Computed values

TlHgInCl6 [P312] was studied in LAK (remark: doubtful: it includes the strain energy of another functional's geometry), where its ΔEf equals -1.23 eV atom⁻¹.

Within GGA-PBEsol, monoclinic SrRh₂As₂ [P2₁/c] is found to have a ΔEf of -0.81 eV atom⁻¹.

Within GGA-PBEsol, Ni2SnSb [Pbcm] is found to have a ΔEf of -0.32 eV atom⁻¹.

Within AM05, 6H-BaFeO3 [P63/mmc] (remark: doubtful: it includes the strain energy of another functional's geometry) is found to have a ΔEf of -2.09 eV atom⁻¹.

tetragonal SnCdHg₂S₄ [I4̄] was studied in LDA, where its ΔEf equals -0.40 eV atom⁻¹.

A 2D form of monoclinic ZrTe₃ [P2₁/m] (1 layer thick) was studied in MACE-MPA-0 (machine-learned potential) (remark: doubtful: it includes the strain energy of another functional's geometry), where its ΔEf equals -0.73 eV atom⁻¹.

rhombohedral Ir₆Te₃S [R3] was studied in PET-OMAD-S (machine-learned potential), where its ΔEf equals 0.29 eV atom⁻¹.

orthorhombic Cs₂Na₄CuAgO₄ [Cmmm] was studied in MS1 (remark: doubtful: it includes the strain energy of another functional's geometry), where its ΔEf equals -1.07 eV atom⁻¹.

Fe6Co [R-3m] was studied in BEEF-vdW (remark: doubtful: it includes the strain energy of another functional's geometry), where its ΔEf equals -0.01 eV atom⁻¹.

Within HSE, rhombohedral Sc₄RhPd₂Au [R3̄m] (remark: doubtful: it includes the strain energy of another functional's geometry) is found to have a ΔEf of -1.04 eV atom⁻¹.

tetragonal BaRh₂Zn₂ [I4/mmm] was studied in HSE (remark: doubtful: it includes the strain energy of another functional's geometry), where its ΔEf equals -0.39 eV atom⁻¹.

Within revTPSS, SnGe4CSi2 [P1] (remark: doubtful: it includes the strain energy of another functional's geometry) is found to have a ΔEf of 0.16 eV atom⁻¹.